Simulation summary

Calculations on Ti$_{2}$GeC MAX phase with r²SCAN yield a shear modulus of 114 GPa, a Young's modulus of 279 GPa, a Poisson ratio of 0.22, a density of 5.63 g/cm³, a hydrostatic bulk modulus of 166 GPa and a universal anisotropy index of 0.04. Measurements on it find a density of 5.68 g/cm³ (theoretical density from lattice parameters) and a bulk modulus of 211 GPa (MAX phase). Calculations on La$_{8}$GeP$_{5}$ (space group I$\bar{4}$) with r2SCAN+rVV10 yield a shear modulus of 34.7 GPa, a Young's modulus of 89.2 GPa, a Poisson ratio of 0.28, a density of 6.01 g/cm³, a hydrostatic bulk modulus of 68.7 GPa and a universal anisotropy index of 0.21. Calculations on titanium tantalum oxide (TiTa$_{3}$O$_{6}$) (space group R$\bar{3}$) with r2SCAN+U yield a shear modulus of 83.3 GPa, a Young's modulus of 215 GPa, a Poisson ratio of 0.29, a density of 8.75 g/cm³, a hydrostatic bulk modulus of 171 GPa and a universal anisotropy index of 0.72. Calculations on ZrP$_{2}$Se$_{6}$ (space group P4$_{2}$/m) with r2SCAN+rVV10 yield a shear modulus of 14.7 GPa, a Young's modulus of 36.8 GPa, a Poisson ratio of 0.26, a density of 4.29 g/cm³, a hydrostatic bulk modulus of 22.1 GPa and a universal anisotropy index of 2.3. With r²SCAN, we obtain for TiCoAl5 (space group P4/mmm) a shear modulus of 85.4 GPa, a Young's modulus of 208 GPa, a Poisson ratio of 0.22, a density of 3.81 g/cm³, a hydrostatic bulk modulus of 124 GPa and a universal anisotropy index of 0.07. With r²SCAN, we obtain for La8RuRh5 (space group I-4) a shear modulus of 17.5 GPa, a Young's modulus of 48.0 GPa, a Poisson ratio of 0.37, a density of 7.93 g/cm³, a hydrostatic bulk modulus of 61.0 GPa and a universal anisotropy index of 0.44. With r²SCAN, we obtain for nickel silicide (Ni$_{5}$Si) (space group P$\bar{6}$2m) a shear modulus of 78.5 GPa, a Young's modulus of 212 GPa, a Poisson ratio of 0.35, a density of 8.55 g/cm³, a hydrostatic bulk modulus of 233 GPa and a universal anisotropy index of 0.49. Calculations on Y4Pd3Al16 (space group P4/mmm) with r²SCAN yield a shear modulus of 64.4 GPa, a Young's modulus of 158 GPa, a Poisson ratio of 0.23, a density of 4.35 g/cm³, a hydrostatic bulk modulus of 96.9 GPa and a universal anisotropy index of 0.16.